First-principles data

Crystal, System, Functional, Remark, Result
a shorted capacitor of polar (Pca21) Hf0.5Zr0.5O2 (001) between RuAl(110) electrodes, "8 cation planes thick, ordered alloy, CsCl-type RuAl strained to fit the film, abrupt single-domain model, polarization counted from cubic fluorite, with 1/2 O added and 1/2 H added for each outermost cation at its top interface", RPBE on r2SCAN+rVV10 geometries, not checked against measurements, "polarisation-induced change in mean electron barrier Δφ_n (both interfaces, up state minus down state) 0.08 eV; up-polarity energy with respect to down polarity -0.33 J m⁻²"
reaction CuI* → Cu* + I* on Al/Cu-terminated θ-CuAl2(101), -, r2SCAN+rVV10//rev-vdW-DF2, this method puts whole depositions too far uphill, "reaction energy E_rxn, non-interacting separate adsorbates -0.11 eV"
the gas-phase protolysis Nb(NH2)2Cl3 + NH3 → Nb(NH2)3Cl2 + HCl, -, ωB97X-D3(BJ), -, length of the newly formed Nb–N bond in the first product 1.96 Å; Mayer bond order (MBO) of the newly formed Nb–N bond in the first product 1.18; net atomic charge of Nb in the first product by Hirshfeld partitioning 0.84 e; d(H–Cl) of the new bond in the second product 1.28 Å; Mayer bond order (MBO) of the newly formed H–Cl bond in the second product 0.99
AlHF2 adsorbed on Al-terminated Ni2Al3(10-11), -, rev-vdW-DF2, this method missed its lab check on binding energies, harmonic free energy of adsorption at 10 Pa and 200 °C -1.02 eV; harmonic free energy of adsorption at 10 Pa and 300 °C -0.76 eV; harmonic free energy of adsorption at 10 Pa and 400 °C -0.50 eV
non-crystalline In–Ga–Zn oxide with [In]:[Ga]:[Zn] = 3:2:1, "O atom (bonded to 1 In, 2 Ga and 1 Zn; 3.16 Å from the defect) at interstitial H (charge -1; as H on metal; nearest metals In at 1.8 Å, In at 2.2 Å, Zn at 2.8 Å, In at 3.2 Å and Ga at 3.4 Å)", r2SCAN meta-GGA, such values missed their lab check; a learned potential made the glass; usually not the lowest form at this charge, ¹⁷O quadrupolar coupling constant C_Q -3.58 MHz; EFG tensor asymmetry 0.74
anatase TiO2 co-doped with 1 Bi substituting for Ti and 1 interstitial H per 16 formula units, "lowest in energy of the configurations tested, no applied stress, space group Pm", r2SCAN+rVV10, not checked against measurements, effective coordination number of Bi 5.8; maximum Bi displacement from the ideal position 0.08 Å; maximum O displacement from the ideal position 0.61 Å; average length of the bonds to hydrogen 0.972 Å; shortest H bond length 0.972 Å; effective coordination number of H 1
"a-InGaZnO4 (low density, 5.24 g/cc)", "Ga atom (bonded to 4 O; 3.66 Å from the defect) at interstitial H (charge -1; as a hydroxyl; nearest metals Zn at 2.5 Å, Zn at 2.6 Å, In at 2.8 Å, Ga at 2.9 Å and Zn at 3.1 Å)", r2SCAN meta-GGA, "such values missed their lab check; a learned potential made the glass; the structure isn't a minimum in HSE06; metals trap two of the electrons, and in HSE06 such forms are almost never as stable as charge +1", C_Q (e²qQ/h) of ⁷¹Ga 21.4 MHz; EFG tensor asymmetry 0.70
amorphous In-Zn oxide (In:Zn = 1:2), "O atom (bonded to 2 In and 2 Zn; 2.83 Å from the defect) (the lower in coupling of 2 such) at an O vacancy holding one H (charge -1; as H on metal; the missing O was bonded to 1 In and 3 Zn; nearest metals Zn at 1.9 Å, Zn at 2.1 Å, In at 2.3 Å, Zn at 2.4 Å and Zn at 2.8 Å)", r2SCAN meta-GGA, "such values missed their lab check; a learned potential made the glass; it may ionize in a larger cell; metals trap two of the electrons, and in HSE06 such forms are almost never as stable as charge +1", ¹⁷O quadrupolar coupling constant C_Q -1.60 MHz; EFG tensor asymmetry 0.86
hydrolysis of the Si–F bond in Si(SiH3)3–F (a cluster model of halogen-etched silicon) in aqueous solution, "no further explicit waters, etchant at 1 mol/L, direct path with no adduct", DLPNO-CCSD(T)/CBS//B3LYP-D4 plus ωB97M-V/SMD solvation, this method missed its lab check, "free energy of activation ΔG_act (25 °C, max. rise from reactants or any prior minimum) 140.7 kJ mol⁻¹; base-10 logarithm of the per-bond Eyring rate (s⁻¹) in neat water at 25 °C -11.8"
bilayer of GaSe-type GaInS2 (S-In-Ga-S from the bottom) on SnSe2 in AbC BccB stacking, "atomic planes listed from the bottom, A/B/C for anions, layers strained to share one in-plane unit cell", optB86b-vdW, not checked against measurements; sensitive to the choice of valence shells, energy relative to AbC AbbA stacking 5.58 meV per unit cell; vertical separation between the closest atomic planes of neighboring layers 3.060 Å
F-terminated Ge(110) (one F per surface Ge atom), "etch step (*Ge)(*GeF)2GeF + HCl(g) → (*Ge)(*GeF)GeClF + *GeHF (HCl breaking the Ge-Ge chain bond), computational cell spanning 1.36 nm² in the surface plane", HSE06-D3(BJ)//r2SCAN+rVV10, "its k-points omit Γ, so the gap may be too wide", "computed energy gap E_g of the thin slab with its surface states prior to the reaction 2.43 eV; highest occupied level of the slab relative to the vacuum level before reaction -7.84 eV; energy of the lowest unoccupied state of the initial slab, referenced to vacuum -5.41 eV; computed electronic band gap of the thin slab in the transition structure, with surface states included 1.80 eV; computed bandgap of the thin slab with surface states in the adsorbed-product configuration 2.33 eV"
reaction in water in which the ClO⁻ anion oxidizes the Si–H bond of SiF3-H, "1 M etchant, +3 explicit H2O, multi-step oxidation", ωB97M-V/SMD//B3LYP-D4, "this method missed its lab check; only the oxidant's O transfer was searched, and its Cl transfer may be much faster", gas-phase electronic term ΔE‡_gas of the Gibbs energy of activation at 25 °C 133.4 kJ mol⁻¹; implicit solvation term in ΔG‡ (25 °C) -63.8 kJ mol⁻¹; zero-point correction to the Gibbs free energy barrier at 25 °C -5.0 kJ mol⁻¹; thermal enthalpy component of the free energy barrier at 25 °C -0.7 kJ mol⁻¹; −TΔS‡ at 25 °C 3.5 kJ mol⁻¹